Calculated properties

Crystal  Symmetry  System  Functional  Remark  Result
polar Pca2_1 Hf0.5Zr0.5O2(001) slab between the (110) faces of two tungsten electrodes shorted together  -  N = 8 cation planes, ordered solid solution, bcc W coherently strained to the film, abrupt single-domain slab, P measured from cubic Fm-3m fluorite, one monolayer of Ti in place of the top electrode's first plane, polarized away from the top interface  HSE06 band edges on the r2SCAN+rVV10 line-up  this method missed its lab check  φBn at the interface where P points from the electrode into the film 1.58 eV; electron Schottky barrier height with polarization pointing toward the interface 2.47 eV; hole injection barrier at the electrode from which the polarization points away 4.20 eV; hole barrier height for polarization directed toward the interface 3.32 eV
single Zr adatom at a type-A step edge (square microfacet) of Ag(111)  -  -  RPBE  the same calculation in r2SCAN+rVV10 missed its lab check on metal adatoms; the adatom is metastable, as it's lower once it enters or rearranges the surface; functionals disagree on its spin  adsorption energy at the base of the step, with respect to an isolated atom (negative means binding) -3.478 eV
5-layer stack of InSe in AbbA BccB AbbA CaaC AbbA stacking  -  site order: bottom to top, uppercase = anion  HSE06 on r2SCAN+rVV10 geometries  not checked against measurements  calculated energy band gap 1.4 eV
Al8SbAs7  F-43m  Ge on Sb's site, an ordered alloy  r2SCAN  -  number of unpaired electrons in the 0 charge state 1; number of unpaired electrons in the -1 charge state 0.0; local magnetic moment on the Ge atom in charge state 0, within its PAW sphere 0.14 μ_B
Al4Sb3As  P-43m  interstitial N, an ordered alloy  r2SCAN+rVV10  -  net atomic charge of N from Bader analysis, defect charge state +1 -2.03 e; net atomic charge of N from Bader analysis, defect charge state 0 -2.06 e; net atomic charge of N from Bader analysis, defect charge state -1 -2.09 e; net atomic charge of N from Bader analysis, defect charge state -3 -2.50 e
HI adsorbed on Si-terminated tetragonal WSi2(112) precovered with 6.4 I per nm²  -  1.24 nm² cell  RPBE//rev-vdW-DF2  the same calculation in rev-vdW-DF2 missed its lab check on clean surfaces; the surface itself rearranges  adsorption energy (negative values indicate binding) 0.07 eV
wurtzite gallium mononitride  P6_3mc, hexagonal  interstitial F atom, direction-averaged, defect charge +1, carrier-phonon scattering not included  r2SCAN + T-matrix and Boltzmann transport  this method missed its lab check on dopants that give free carriers; the defect's scattering is probably a little low; rough, as an atom is too loosely held to be harmonic; its structure depends on the supercell's size  lattice thermal conductivity κL (300 K, 1e17 defects/cm³) 240 W/m-K; phonon heat conductivity for 1 × 10¹⁸ defects per cubic centimetre at 300 K 235 W/m-K; lattice thermal conductivity (LTC) with 1 × 10^19 defects/cm^3 at T = 300 K 201 W/m-K; κph (T = 300 K, N_def = 1 × 10²⁰ cm⁻³) 104 W/m-K; kL (300 K, defect conc. 1e21 cm⁻³) 29.8 W/m-K
SiF3-NHSiH3 + H3PO4 reaction in water (Si–N bond breaking, silicon nitride cluster model)  -  microsolvated by 4 extra waters, 1 mol/L etchant, associative route  PBE0-D3(BJ)/SMD//B3LYP-D4  this method missed its lab check; in ωB97M-V/SMD it lies below a neighboring minimum, so is no barrier from that side  G(TS4) − G(separated reactants) for H transfer at 25 °C -30.3 kJ mol⁻¹
amorphous In-Ga oxide (In:Ga = 3:1)  -  O atom (bonded to 4 In; 3.67 Å from the defect) at an O vacancy holding two H (charge +2; as one H on metal and a hydroxyl; the missing O was bonded to 2 In and 2 Ga; nearest metals Ga at 1.8 Å, In at 2.4 Å, Ga at 2.4 Å, In at 2.4 Å and Ga at 3.4 Å)  LAK on r2SCAN geometries  such values missed their lab check; a learned potential made the glass; the sign means little, as η is near 1  oxygen-17 quadrupolar coupling C_Q 1.65 MHz
molybdenite (moly disulfide)  P6_3/mmc, hexagonal  F-O pair (F_{S}–O_{S}), 2H polytype, at the measured lattice, charge 0, Cs symmetry, atom: the defect's O, with 3 Mo and 1 F as neighbours  r2SCAN  -  highest single-atom vibrational wavenumber with all other atoms frozen 496 cm-1; Einstein-oscillator wavenumber ν̃_E for one atom vibrating along its second-stiffest axis in an otherwise rigid lattice 489 cm-1; lowest principal Einstein frequency of the atom with the rest of the lattice held fixed 485 cm-1
aqueous [TiCl3(H2O)3]  -  octahedral, doublet  ωB97M-V/SMD//B3LYP-D4 with no outer waters  -  WBI_min(Ti–Cl) 0.58; highest titanium–chlorine Wiberg bond order 0.81; minimum Ti–water Wiberg bond order 0.29; WBI_max(Ti–OH₂) 0.36
antiferrodistortive strontium titanium trioxide  -  Ni atom occupying a Ti lattice site, total magnetic moment 1 μB for q = -1 and 2 μB for q = -2  HSE06  one charge is never the lowest (negative U); a lower electronic state was found; depends on the cell's size; may include a distortion of the host itself; such values missed their lab check  Franck–Condon relaxation energy in charge state -1 after a vertical transition from charge state -2 1.10 eV; Huang–Rhys factor for lattice relaxation after the charge-state change -2 → -1, evaluated in charge state -1 24; effective mode energy in charge state -1, one-dimensional -1/-2 configuration coordinate 38 meV; Franck–Condon relaxation energy in charge state -2 after a vertical transition from charge state -1 1.28 eV; Huang–Rhys factor for lattice relaxation after the charge-state change -1 → -2, evaluated in charge state -2 26; effective mode energy in charge state -2, one-dimensional -1/-2 configuration coordinate 42 meV
Si(100)-(2×1):Br with one Br per dimer atom  -  etch step (*Si)2SiBr2 + H2O(g) → (*Si)SiBr2(OH) + *SiH (H2O breaking the Si-Si back bond; once the site has reacted with 1 Br2), simulation box with 1.18 nm² in-plane area  HSE06-D3(BJ)//r2SCAN+rVV10 with a ωB97M-V cluster correction  not checked against measurements; includes the strain of a crowded layer; one ligand starts as a bridge to another atom  E_ads of the reactant (negative if bound) -0.20 eV
interstitial H in amorphous In-Hf-Zn-O with an In:Hf:Zn atomic ratio of 3:1:2  -  Fermi energy at EC, chemical potential set by ½H2  HSE06  a learned potential made the glass; not checked against measurements  SD of E_form over sites (charge state +1) 0.27 eV; formation energy standard deviation across sites (charge -1, -1 state restricted to the hydride) 0.34 eV
one In atom on free-standing monolayer 1H-MoS2 with one S vacancy in the upper face, at 6% biaxial tension  -  -  RPBE on r2SCAN+rVV10 geometries  the same calculation in r2SCAN+rVV10 missed its lab check  E_bind at the most favourable binding site, free-atom reference, positive when bound 2.31 eV; transition-state energy relative to the isolated atom, for passage through the sheet 1.25 eV; ΔE at the most stable site, relative to an adatom on the defect-free sheet -0.79 eV; relative energy of the pass-through transition state (zero: adatom on pristine sheet) 2.77 eV
H-covered 2×2 InN(0001) with adsorbed N adatoms  -  reaction Mg(C5H5)2(g) + H* → MgC5H5* + C5H6(g) (exchange with a surface group; the molecule's C atom bonds to the surface group's H atom, and the rest of the molecule stays on the surface) at a surface N adatom, slab model with a 1.30 nm² lateral cell  RPBE//r2SCAN+rVV10  not checked against measurements; a barrierless path may exist; a higher saddle may lie on the way; the saddle covers only a later part of the step; the saddle covers only part of the step  reverse reaction barrier relative to the adsorbed product state 0.52 eV